Computed values

We ran HSE06+D3 on rhombohedral Cd1 Ga4 P4 S1 in R3m and found that its computed direct band gap is 2.47 eV, its computed energy gap including spin-orbit interaction is 2.30 eV, its ρ<sub>calc</sub> is 4.43 g cm⁻³ and its energy relative to competing phases is 20 meV per atom.